DFT results

perovskite SrTiO3 with 4 Sn for Ti in 8 formula units (one quasi-random cell, stress-free, space group Cc, pseudocubic axes a ≤ b ≤ c, single domain at 0 K and fixed strain) was studied in r2SCAN+rVV10 with PBEsol's Born charges and ε∞ (remark: this method missed its lab check; a very soft mode makes the permittivity uncertain along one axis; the cell is polar, so this may be a frozen ferroelectric's response; omits the quantum motion that keeps real SrTiO3 non-polar), where its smallest eigenvalue of the static dielectric tensor equals 31.8, its second-largest principal static dielectric constant equals 39.3 and its static dielectric constant κ along the highest-permittivity principal axis equals 137. Within rev-vdW-DF2//r2SCAN+rVV10, AlMe2Cl adsorbed on AlN(0001), with three F for every four top Al atoms (coverage 1.00 per nm², intact) (remark: not checked against measurements; the slab has an unscreened polarization field; at best metastable, as a reacted form is lower in r2SCAN+rVV10; a bond of the surface opens) is found to have a binding energy relative to ½ (Me2AlCl)2 in the gas phase (negative = more stable than the free molecule) of -2.17 eV. the gas-phase dissociation AlBr3(PMe3)⁺ → AlBr2(PMe3)⁺ + Br was studied in ωB97M-V//ωB97X-D3(BJ) (remark: not checked against measurements), where its dissociation energy at 0 K equals 1.08 eV. Within r2SCAN+rVV10//rev-vdW-DF2, the reaction acac* + N2H4* → Hacac* + NH2NH* on Cu(111) (Hacac: acetylacetone (enol), acac: acetylacetonate) (remark: not checked against measurements) is found to have a ΔE_rxn (species adsorbed separately) of 0.09 eV. a free-standing (110) film of 5 cation layers cut from cubic (Fm-3m) ZrO2 (bare, held to its symmetry) was studied in r2SCAN+rVV10 (remark: not checked against measurements; keeps its phase only while its symmetry is held), where its tensile surface stress along the 5.08 Å in-plane lattice vector (compression negative) equals -1.83 N/m, its surface stress σs perpendicular to the 5.08 Å cell vector (negative if compressive) equals 5.97 N/m and its unsigned shear surface stress along the cell's 5.08 Å side equals 0.02 N/m. Within rev-vdW-DF2, the reaction Ir(Me-amd)* + O* → Ir* + CH3NC(CH3)(O)NCH3* on Ir(111) (Me-amd: N,N'-dimethylacetamidinate) (remark: this method puts whole depositions too far uphill) is found to have a ΔE_rxn (species adsorbed separately) of 1.17 eV. Sn-O bond breaking by H₃PO₄(aq) in SnO₂ modeled as a Sn(OH)₃-OSn(OH)₃ cluster (3 further explicit waters, etchant at 1 mol/L, a path on which the metal first binds the new group) was studied in PBE0-D3(BJ)/SMD//B3LYP-D4 (remark: this method missed its lab check; rough, as its top isn't a saddle; the metal has fewer neighbors than in many solids, so may react far more easily than its film; the metal may hold too few waters; ωB97M-V's barriers on metals are below measured ones; forms with a further bridge, which can be much lower, were left out), where its effective activation Gibbs energy at 25 °C (maximum rise above the lowest preceding minimum, reactants included) equals 35.9 kJ mol⁻¹ and its log10 k (Eyring, per bond, k in s⁻¹, 25 °C, 1 M etchant) equals 6.5. The reaction O-H* + MoCl5 → O-MoCl4* + HCl at a full inhibitor layer of acetylacetone (enol) (bound by Hacac + OH* → C5H7O2* + H2O; 2.0 per nm²) on amorphous TiO₂ surface bearing 4.1 OH groups per nm² (1.46 nm² cell) was studied in r2SCAN+rVV10 (remark: one patch of a glass that a learned potential made), where its reacting H–Cl bond distance at the saddle point equals 1.47 angstrom, its reacting Mo–O bond distance at the saddle point equals 1.86 angstrom, its reacting O–H bond distance at the saddle point equals 1.32 angstrom and its reacting Mo–Cl bond distance at the saddle point equals 2.76 angstrom. the reaction in which the F⁻ anion splits the Si–O bond of Si(OH)₃–OSn(OH)₃ (a cluster model of tin silicate) in water (3 further explicit waters, etchant at 1 mol/L, associative path) was studied in LC-ωPBE-D3(BJ)/SMD//B3LYP-D4 (remark: this method missed its lab check; includes the metal's uptake of water; the metal may hold too few waters; forms with a further bridge, which can be much lower, were left out), where its ΔG(separated reactants → product complex) at 25 °C equals -30.1 kJ mol⁻¹. Within r2SCAN + Boltzmann transport, P21/m AuAl(010) under a thin melt-quenched Al2O3 layer (layer of 50 atoms per nm², mean of 2 samples, 160 Å² surface cell, cell with β = 92°) (remark: this method missed its lab check on pure metals; a learned potential made the layer; a wider cell would probably scatter more) is found to have a drift-momentum loss fraction 1 − p on electron scattering (specular = 0) of 0.698, a thickness-normalized surface resistivity contribution, Δρ·t per surface, thick film, current-direction average of 14.28 μΩ cm nm, a thickness-normalized surface resistivity contribution, Δρ·t per surface, thick film, [100] current direction of 18.42 μΩ cm nm and an added resistivity times thickness per surface of a thick film (current perpendicular to [100]) of 10.17 μΩ cm nm. Within HSE06 on r2SCAN geometries, an In atom (neighbours O at 2.10, 2.14, 2.15, 2.20, 2.20 and 2.62 Å; nearest metal Zn at 3.20 Å; 4.19 Å from the defect) at interstitial H (charge 0; as H on metal; nearest metals In at 2.3 Å, Ga at 2.3 Å, In at 2.4 Å, Ga at 2.4 Å and Ga at 2.9 Å) in amorphous In-Ga-Zn oxide (In:Ga:Zn = 2:2:1) (remark: a learned potential made the glass; this form is never the stable one in HSE06) is found to have a s-channel spin population in the atom's projector augmented-wave sphere of 0.002 electrons, a p-orbital spin population in the atom's PAW sphere of 0.004 electrons and a l = 2 spin population in the atom's PAW augmentation sphere of 0.002 electrons. the reaction Ta(CO)4* → Ta(CO)3* + CO* on Si-terminated TaSi2(10-12) was studied in harmonic transition-state theory on RPBE//rev-vdW-DF2 (remark: the barrier may be too low, as DFT didn't follow the whole path), where its base-10 logarithm of the per-site reverse rate constant in s⁻¹ at 300 °C and unit coverages equals 3.1. Within RPBE//rev-vdW-DF2, the reaction cyclo[CH2CH2CHCHCH]* → CpH* + H* on Si-terminated PtSi(011) (axes b < a < c) is found to have a reaction barrier measured from the adsorbed reactant of 0.95 eV. A surface Rh atom (bonded to 9 Rh, and to Al of the adsorbate; level with the adsorbate-free surface's top heavy atom; one of 2 alike) beside reacted AlMe2(OiPr) (split into C4H10AlO (on Rh) and CH3 (on Rh)) on bare Rh(111) (coverage 1.01 per nm²) was studied in RPBE ΔSCF on r2SCAN+rVV10 geometries (remark: its lab check passed, but had no case like this; other products may be lower), where its BE(Rh 3d5/2) relative to the Fermi edge with single-line experimental calibration equals 306.81 eV and its ΔBE(Rh 3d5/2) vs. the substrate peak equals -0.40 eV. the sublimation 1/2 Y2(C5H4Me)4(OiPr)2(s) → YC15H21O(g) (molecular crystal, space group P21/c, 2 formula units per primitive cell) was studied in rev-vdW-DF2 (remark: this method missed its lab check on differences between like compounds; this functional's sublimation energies depend on the pseudopotentials), where its electronic sublimation energy (no vibrational corrections) equals 198.7 kJ mol⁻¹ and its latent heat of sublimation at 298 K, estimated by subtracting 2RT from the static energy equals 193.8 kJ mol⁻¹. Within RPBE//r2SCAN+rVV10, the reaction GaMe3 → GaMe2* + Me* (dissociative adsorption) on adsorbate-free amorphous InGaZnO₄ (1.16 nm² cell) (remark: not checked against measurements; one patch of a glass that a learned potential made) is found to have a reactant adsorption energy (negative if bound) of -0.36 eV, a reaction energy relative to the separated reactants of -0.65 eV and a reaction energy (from the separated reactants to the product, at the best site found) of -1.40 eV. Within r2SCAN-D4//ωB97X-D3(BJ), gaseous Se(NMe2)⁺ (singlet, cation of: (dimethylamido)selenium) is found to have an electronic energy difference (triplet minus singlet) of 0.32 eV. the overall ALD reaction Mo(CH₂CHCHCH₂)₃(g) + 12 HCOOH(g) → Mo(s) + 24 CO(g) + 21 H₂(g) was studied in r2SCAN+rVV10//rev-vdW-DF2 (remark: this method missed its lab check, putting depositions too far uphill), where its reaction energy (electronic) equals 31.18 eV, its reaction free energy at 200 °C with each gas at 1 bar equals 4.62 eV, its reaction free energy at 300 °C with each gas at 1 bar equals 0.20 eV and its reaction free energy at 400 °C with each gas at 1 bar equals -4.25 eV. Ti_Si at the (111) CTB in cubic Si [Fd-3m, No. 227] (charge 0) was studied in r2SCAN (VASP) (remark: not checked against measurements), where its ΔE_seg (site adjacent to the fault plane, nearest position, negative = segregation favored) equals -0.028 eV and its E_seg at the most stable site near the fault, negative for binding equals -0.042 eV. Si at the (11-23)[1-100] symmetric tilt boundary in hexagonal close-packed Ru (substituting for Ru, 3.63 solute atoms per nm²) was studied in r2SCAN (remark: the solute changed the boundary's structure), where its min. Si-Ru interatomic distance, d_min equals 2.32 angstrom, its Bader charge qB of the Si impurity equals 0.72 e and its normal expansion relative to the clean grain boundary equals -0.10 angstrom. Y on Hf's site in HfZrO4 [P-1] (an ordered alloy) was studied in r2SCAN, where its yttrium Bader net charge at a total defect charge of +1 equals 2.23 e and its yttrium Bader net charge at a total defect charge of -1 equals 2.23 e. the surface reaction Al(CH₃)₃(ads) + TaBr₅(ads) → Al(CH₃)₃Br(ads) + TaBr₄(ads) on Al-terminated Al₃Ta(110) was studied in RPBE//rev-vdW-DF2 (remark: this method puts whole depositions too far uphill), where its ΔE_rxn (species adsorbed separately) equals -0.97 eV. Within optB86b-vdW on r2SCAN geometries, Al migration by the vacancy mechanism in TiSi2 [Fddd] (on Si's site, paired with a vacancy of Si, axes a < b < c, rich limits set by the pure elements or spontaneous vacancies, ignoring other compounds) (remark: the same calculation in r2SCAN missed its lab check; diffusion in real samples may be far faster) is found to have an activation energy for diffusion including vacancy formation in the titanium-rich limit of 2.36 eV and an activation energy for diffusion including vacancy formation in the silicon-rich limit of 3.18 eV. SiH₂CH₂CHCH₂ on Ni-terminated δ-Ni₂Si(100), indexed with b < a < c was studied in r2SCAN+rVV10//rev-vdW-DF2 (remark: the same calculation in rev-vdW-DF2 missed its lab check), where its formation energy referenced to gas-phase CH₄, SiH₄ and H₂ equals 0.29 eV. The (2 -1 1) face of cubic RuAl [Pm-3m, No. 221] (unreconstructed, vicinal to Al-ended (100), lowest-energy edge termination in PBEsol at midway chemical potentials, whose least coordinated atom is Al with 6 neighbours, stoichiometric) was studied in RPBE on rescaled PBEsol geometries (remark: not checked against measurements), where its E_vac − EF equals 4.18 eV. the formation of surface-bound Al(CH₃CH(CH₂)CH₃) and CH₃CH(CH₂)CH₃ fragments from adsorbed Al(CH₃CH(CH₂)CH₃)2 on the (110) face of RhAl terminated by aluminum and rhodium was studied in rev-vdW-DF2, where its length of the breaking Al-C bond in the transition state equals 2.69 angstrom, its magnitude of the imaginary frequency at the transition state in the rigid-slab approximation equals 117 cm-1, its transition-state net Bader charge of the adsorbate equals 0.40 e and its ZPE difference between transition state and initial state equals 0.00 eV. An O atom (bonded to 4 Zn; 3.08 Å from the defect) at interstitial H (charge +1; as a hydroxyl; nearest metals Zn at 2.3 Å, Ga at 2.4 Å, Ga at 2.7 Å, Zn at 2.8 Å and Zn at 3.2 Å) in amorphous 1:1:4 indium-gallium-zinc oxide was studied in r2SCAN (remark: such values missed their lab check; a learned potential made the glass; includes a lasting rearrangement of the glass), where its nuclear quadrupole coupling constant C_Q of ¹⁷O equals -2.62 MHz and its EFG asymmetry parameter η equals 0.77. A Cl atom (in Cl4Mo; bonded to Mo; one of 2 alike) of the adsorbed product of the step MoCl5 → MoCl4* + Cl* on pristine Al(111) (coverage 0.91 per nm²) was studied in RPBE ΔSCF on r2SCAN+rVV10 geometries (remark: not checked against measurements; the product may have lower forms), where its Cl 2p3/2 binding energy plus the adsorbate-free surface's work function minus the 2p3/2 binding energy of Cl bonded to H in gaseous HCl equals -5.31 eV. Within HSE06 on r2SCAN geometries, an In atom (bonded to 6 O; to 5 O without the defect; 3.73 Å from the defect) at an O vacancy holding one H (charge +1; as H on metal; the missing O was bonded to 3 In; nearest metals In at 2.0 Å, In at 2.1 Å, In at 2.8 Å, In at 3.3 Å and In at 3.7 Å) in a-In-Zn-O (cation ratio In:Zn = 2:1) (remark: such values missed their lab check, which had only other elements; a learned potential made the glass) is found to have a ¹¹⁵In NQCC (C_Q) of -214 MHz. a Si vacancy near the interface of SiO2 on 4H-SiC(11-20) (6.8 Å into the 4H-SiC from interface 2, at a site bonded to 4 C) was studied in HISS (remark: one site in one model; the same calculation in HSE06 missed its lab check), where its effective electron correlation energy, U_eff, of the defect in charge state -2 equals 0.32 eV and its effective electron correlation energy, U_eff, of the defect in charge state -3 equals 0.55 eV. Al-O bond breaking by HCl(aq) in Al₂O₃ modeled as an Al(OH)F(H₂O)-OAl(OH)₂(H₂O) cluster (3 further explicit waters, etchant at 1 mol/L, its parts already together, a path on which the metal first binds the new group) was studied in LC-ωPBE-D3(BJ)/SMD//B3LYP-D4 (remark: this method missed its lab check; includes the metal's uptake of water; the metal may hold too few waters; forms with a further bridge, which can be much lower, were left out), where its Gibbs free energy of the reactant complex relative to the separated reactants at 25 °C equals -65.1 kJ mol⁻¹, its relative Gibbs energy of TS1 (Al-Cl formation, 25 °C, separated reactants taken as zero) equals -20.4 kJ mol⁻¹, its Gibbs free energy of the intermediate (bond intact, new non-water ligand on the metal) relative to the separated reactants at 25 °C equals -55.7 kJ mol⁻¹, its ΔG of TS2 vs. separated reactants (Al–O cleavage, 25 °C) equals 5.4 kJ mol⁻¹ and its ΔG(separated reactants → product complex) at 25 °C equals -37.1 kJ mol⁻¹. An O atom (bonded to 2 In and 1 Ga; 3.22 Å from the defect) at an O vacancy (charge +2; the missing O was bonded to 4 In; nearest metals In at 2.1 Å, In at 2.5 Å, In at 2.6 Å, In at 2.7 Å and Zn at 3.6 Å) in amorphous In-Ga-Zn oxide (In:Ga:Zn = 2:1:1) was studied in HSE06 on r2SCAN geometries (remark: such values missed their lab check; a learned potential made the glass), where its nuclear quadrupole coupling constant C_Q of ¹⁷O equals 4.82 MHz.